{"formula": "Ir2BaS4", "sg": "P21/m, monoclinic", "case": "spin polarisation off", "xc": "DFT-r2SCAN", "volume per atom [Å^3/atom]": 22}
{"formula": "Mn4ZrHf", "sg": "R3m, rhombohedral", "xc": "DFT-r2SCAN", "volume per atom [Å^3/atom]": 16}
{"formula": "GeWN3", "sg": "P63/mmc, hexagonal", "case": "spin polarisation off", "xc": "DFT-r2SCAN", "theoretical density [g/cc]": 9.10, "E_coh per atom [eV per atom]": 5.59}
{"formula": "NiCrSi2", "sg": "P21, monoclinic", "xc": "DFT-r2SCAN", "magnetic moment [μB per atom]": 0.0}
{"formula": "delafossite AlCuO2", "sg": "R-3m, rhombohedral", "xc": "r2SCAN+rVV10", "theoretical density [g/cc]": 5.18, "E_coh per atom [eV per atom]": 5.72, "measured": "density 5.104 g/cm³ (rhombohedral, X-ray)"}
{"formula": "MgCu3Si4O12", "sg": "P-1, triclinic", "xc": "r2SCAN+U", "bulk modulus [GPa]": 83}
{"formula": "SrCaAu2As2", "sg": "P-3m1", "case": "(10-13) surface", "xc": "r2SCAN+rVV10", "work function [eV]": 2.9}
{"formula": "Ti2ZrS6", "sg": "P-31m, trigonal", "xc": "rev-vdW-DF2", "theoretical density [g/cc]": 3.49}
{"formula": "MgB2C4", "sg": "C2/c, monoclinic", "xc": "DFT-r2SCAN", "volume per atom [Å^3/atom]": 10}
{"formula": "TiMnCa2Sr2Ge2O12", "sg": "P1, triclinic", "case": "(01-1) slab", "xc": "DFT-r2SCAN", "surface formation energy [J/m^2]": 1.4}
{"formula": "WBa2PN5", "sg": "P21/m, monoclinic", "xc": "DFT-r2SCAN", "volume per atom [Å^3/atom]": 19}
{"formula": "Co5SrP3", "sg": "Cmcm, orthorhombic", "xc": "DFT-r2SCAN", "theoretical density [g/cc]": 6.70, "formation energy with respect to competing phases [meV per atom]": 25, "E_coh per atom [eV per atom]": 4.55, "total density of states (TDOS) at E_F [per eV per atom]": 0.35}
{"formula": "CrGa2O5", "sg": "C2/m, monoclinic", "xc": "r2SCAN+U", "remark": "the magnetic order is undecided", "maximum on-site magnetic moment [μ_B]": 1.96, "J_s [T]": 0.29, "modulus of the electron spin polarization P(E_F) [%]": 100, "magnetic energy difference ΔE = E_other − E_FM (lowest-energy other order) [meV per magnetic atom]": 0.0}
{"formula": "TaZr2Li2N5", "sg": "C2/m, monoclinic", "xc": "DFT-r2SCAN", "magnetic moment [μB per atom]": 0.0}
{"formula": "In2BaSb2", "sg": "R-3m, rhombohedral", "xc": "r2SCAN+rVV10", "volume per atom [Å^3/atom]": 35}
{"formula": "Mo3SiC2", "sg": "P63/mmc, hexagonal", "xc": "DFT-r2SCAN", "E_form [eV per atom]": 0.0}